Computed values

Calculations on cubic AlAuTi in #216 (at the lattice parameters of ZrAuAl) with HSE06 hybrid DFT yield a theoretical Eg^dir of 1.124 eV.
Calculations on Fr2AgGaF6 in Fm-3m (-0.75% biaxial strain in the (111) plane) with r2SCAN+D3(BJ)-ATM yield a V/N of 17.3 Å3/atom.
With DFT-LDA, we obtain for Ti4Zn in I4/mmm (+1.2% biaxial strain in the (100) plane) a theoretical electronic band gap of 0.00 eV.
With r2SCAN+D3(BJ)-ATM, we obtain for Rb2LuScS4 in P2/m a directionally averaged hole effective mass (harmonic mean) of 0.521 mₑ.
With MACE-MPA-0 (machine-learned potential), we obtain for tetragonal RhReZr2 in #123 a compression modulus of 194 GPa.
With mBEEF, we obtain for hexagonal Pt6YB2 in #191 (at the lattice parameters of CaPt6B2) an electronic DOS in a window of about ±0.2 eV centered on the Fermi energy of 0.279 states/eV per atom.
With PET-OMat-S (machine-learned potential), we obtain for tetragonal RhTa2 in #140 a formation enthalpy of -0.30 eV per atom.
With DFT (PBEsol), we obtain for YRhAuCu in Pmmm a formation enthalpy of -0.53 eV per atom.
With PET-OMat-S (machine-learned potential), we obtain for NiIr7 in Fm-3m (remark: without LO-TO splitting) a highest-frequency Γ mode without LO–TO splitting of 203 1/cm.
With r2SCAN meta-GGA, we obtain for LiFeF6 in P312 (remark: doubtful: two programs disagree under PBEsol) a maximum local spin moment of 2.380 μB.
Calculations on tetragonal Zn2FePd3 in #123 with DFT (PBEsol) yield a vt (polycrystal) of 2.603 km/s and a θD from elastic constants of 364.1 K.
Calculations on Mg2Cd3Se5 in R-3m with DFT (PBEsol) yield a V/N of 21.5 Å3/atom.